[r2SCAN] orthorhombic V2Al (Fmmm, No. 69): calculated band gap = 0.0 eV